First-principles data

With PBEsol on r2SCAN geometries, we obtain for manganese on an aluminum site at an antiphase domain boundary lying on (110) in IrAl in Pm-3m, #221 (shift vector 1/2[1-11], laterally offset from the ideal fault structure) (remark: not checked against measurements) an E_seg at the site nearest the fault plane, negative for binding of 0.275 eV and a ΔE_seg at the r2SCAN-preferred site near the fault (not the lowest-energy site in the present method), negative if bound of 0.179 eV.

Calculations on Pt on Ti's site at the top of the slip by 1/3[-12-10] on (10-10) in Ti in P63/mmc with r2SCAN (remark: not checked against measurements; this method probably overstates the magnetism) yield an E_seg at the site nearest the fault plane, negative for binding of -0.222 eV and a segregation energy at the lowest-energy site near the fault (negative = bound) of -0.432 eV.

Calculations on Cr replacing Re at the I_2 fault, (0001) plane, in Re in P63/mmc, #194 with PBEsol on r2SCAN geometries (remark: not checked against measurements; this method finds another magnetic state) yield an E_seg at the site nearest the fault plane, negative for binding of -0.202 eV.

With PBEsol on r2SCAN geometries, we obtain for Al replacing Os at the I_2 fault, (0001) plane, in Os in P63/mmc, #194 (remark: not checked against measurements; the reference site may not be converged) an E_seg at the site nearest the fault plane, negative for binding of -0.490 eV.

Calculations on S replacing Hf at the I_2 fault, (0001) plane, in Hf in P63/mmc, #194 with r2SCAN (remark: not checked against measurements; the defect leaves one of the sites that were tried; a lower structure may be missing) yield an E_seg at the site nearest the fault plane, negative for binding of -1.127 eV.

Calculations on indium replacing zinc at the intrinsic stacking fault on the (111) plane in ZnS in F-43m, #216 (net charge +1 e) with HSE06 on r2SCAN geometries (remark: not checked against measurements) yield a dopant segregation energy at the site closest to the fault plane, taken from the side of the polar fault with the lower dopant energy, negative values meaning segregation is favored of -0.008 eV.

With RPBE on rescaled rev-vdW-DF2 geometries, we obtain for silver replacing one silicon atom 2.3 Å beneath the tetragonal MoSi2(110) surface terminated by molybdenum and silicon (remark: the same calculation in rev-vdW-DF2 missed its lab check on pure metals; reference state: run without spin, though it may be magnetic) a seg. energy (ref. like site at depth 4.5 Å, negative favors this site) of 0.03 eV.

With RPBE on rescaled rev-vdW-DF2 geometries, we obtain for Nb in place of one Si atom 2.7 Å below the Si-terminated IrSi(011) surface (axes b < a < c) (remark: the same calculation in rev-vdW-DF2 missed its lab check on pure metals; a whole plane shifted sideways, so it may depend on the slab's size; reference state: a whole plane shifted sideways, so it may depend on the slab's size) a seg. energy (ref. like site at depth 4.5 Å, negative favors this site) of -0.36 eV.

Calculations on Nb on Zr's site at the coherent twin boundary through the cations on (111) in ZrN in Fm-3m with r2SCAN (remark: not checked against measurements; the reference site may not be converged) yield an E_seg at the site nearest the fault plane, negative for binding of -0.041 eV and a change in fault energy per 1% of sites, estimated for a dilute random solid solution of 0.4 mJ/m².